Calculated properties

With transition-state theory on r2SCAN+rVV10, we obtain for the reaction Hf(NMe2)4 → Hf(NMe2)3* + NMe2* (Hf(NMe2)4 = tetrakis(dimethylamido)hafnium) at a full inhibitor layer of butylphosphonic acid (bound by BuPO3H2 + OH* → PC4H10O3* + H2O; 5.6 per nm²) on Cu2O(100) model of the Cu native oxide, with 5.6 bridging OH sites per nm² (1.43 nm² cell, gas at 10 Pa) (remark: not checked against measurements; a surface atom is drawn up, over an unknown barrier; an inhibitor lifts off the surface, over an unknown barrier; from a constrained structure, not a true saddle; includes a rearrangement of the surface; its electronic state is in doubt; the final products' energy is unknown; with estimated vibrations) a log10(net TOF / s⁻¹) at 150 °C, without competing reactions of -77.0, a log10(net TOF / s⁻¹) at 250 °C, without competing reactions of -63.2 and a log10(net TOF / s⁻¹) at 350 °C, without competing reactions of -53.8.
With optB88-vdW//rev-vdW-DF2, we obtain for CH2C(NH2)NH2 adsorbed on Ni/Si-terminated NiSi(111) (remark: the same calculation in rev-vdW-DF2 missed its lab check on binding energies) a harmonic free energy of adsorption at 10 Pa and 200 °C of -0.77 eV, a harmonic free energy of adsorption at 10 Pa and 300 °C of -0.48 eV and a harmonic free energy of adsorption at 10 Pa and 400 °C of -0.20 eV.
With PBEsol ΔSCF on r2SCAN+rVV10 geometries, we obtain for a C atom (in C6H15O3Ti; bonded to 3 H and C; one of 4 alike) of the adsorbed product of the step O-Ti(OiPr)3* + H2O → O-Ti(OH)(OiPr)2* + iPrOH (earlier: Ti(OiPr)4 binds at O-H and loses OiPr as iPrOH) on hydroxylated (001) surface of anatase TiO2 with 4.7 terminal OH groups per nm² (coverage 0.78 per nm²) (remark: its lab check passed, but had no case like this; the real surface's full reconstruction is left out; the product may have lower forms) a C 1s BE (vs. E_vac of the adsorbate-free surface, one-point calibration to experiment) of 289.95 eV.
With HSE06 on r2SCAN geometries, we obtain for an O atom (bonded to 3 In; 3.83 Å from the defect) at interstitial H (charge -1; as H on metal; nearest metals In at 1.9 Å, In at 2.0 Å, Ga at 3.2 Å, Ga at 3.3 Å and In at 3.3 Å) in amorphous indium gallium zinc oxide with an atomic ratio of In:Ga:Zn = 2:1:1 (remark: such values missed their lab check; a learned potential made the glass; usually not the lowest form at this charge) a ¹⁷O quadrupole coupling C_Q (eQV_zz/h) of 3.54 MHz.
Calculations on Ti_Si in sinoite (disilicon dinitride oxide) (charge -1, spin 1/2, about C1 symmetry, nucleus: N with 2 Si at 1.67 Å and 1 Ti at 1.97 Å, 1.97 Å from the atom with the most spin) with r2SCAN on HSE06 geometries (remark: in a test radical the isotropic part was over 25% off the all-electron value) yield an a_iso(¹⁴N) of -3.88 MHz and a ¹⁴N dipolar HFCC A_dip (A∥ = A_iso + 2A_dip) of 0.96 MHz.
With LAK on r2SCAN geometries, we obtain for an O atom (bonded to 3 In and 1 Ga; 3.19 Å from the defect) at an O vacancy holding two H (charge +2; as one H on metal and a hydroxyl; the missing O was bonded to 1 In and 2 Ga; nearest metals In at 2.0 Å, Ga at 2.2 Å, Ga at 2.2 Å, Ga at 3.2 Å and In at 3.3 Å) in amorphous In-Ga oxide (In:Ga = 1:1) (remark: such values missed their lab check; a learned potential made the glass; the structure isn't a minimum in HSE06) a ¹⁷O quadrupole coupling C_Q (eQV_zz/h) of -1.94 MHz.
With RPBE on r2SCAN geometries, we obtain for vacancy-mediated migration of Mo in nickel monoaluminide (NiAl) (space group #221) (on Ni's site, paired with a vacancy of Ni) (remark: not checked against measurements) a vacancy–solute binding energy, positive for attraction of 0.10 eV.
Calculations on the etch step *Ru + *Cl → RuCl(g) (the Ru is an adatom, and takes Cl from the terrace) on (0001) surface of ruthenium carrying 1.0 Cl per nm² on the terrace (1.01 nm² cell) with r2SCAN+rVV10 (remark: the open-shell product is less sure) yield a zero-point correction to the reaction energy to the separated products of -0.05 eV.
With HSE06 on r2SCAN geometries, we obtain for an O atom (bonded to 1 In, 1 Ga and 1 Zn; 2.74 Å from the defect) at interstitial H (charge -1; as H on metal; nearest metals Zn at 1.6 Å, Zn at 1.7 Å, Zn at 3.0 Å, Ga at 3.1 Å and Zn at 3.2 Å) in am-InGaZnO4 (remark: such values missed their lab check; a learned potential made the glass; usually not the lowest form at this charge) a ¹⁷O quadrupole coupling C_Q (eQV_zz/h) of 4.63 MHz.
Calculations on zinc-blende SiC (3C, F-43m) with 6.25% P substitution on the C sublattice (3.0×10²¹ dopants/cm³) (periodic array of neutral dopants, at the undoped r2SCAN lattice, no spin-orbit coupling) with r2SCAN (remark: not checked against measurements) yield a penetration of the Fermi level into the conduction band of the impurity-free host with as many electrons in a uniform positive background of 0.963 eV.
Calculations on gaseous RhCl4⁻ (triplet, anion of: rhodium tetrachloride) with ωB97M-V//ωB97X-D3(BJ) yield an E(singlet) − E(triplet) of 0.19 eV.
With ωB97X-D3(BJ), we obtain for the transition state of the gas-phase reaction MoF6 + Si(NH2)(OSiH3)3 → Mo(NH2)F5 + SiF(OSiH3)3 (singlet path; second reactant: a molecular model of an amino group on oxide; surface modeled: silicon oxynitride) a Si-F distance (forming bond) of 1.87 Å and a Mayer bond order of the developing silicon–fluorine bond of 0.50.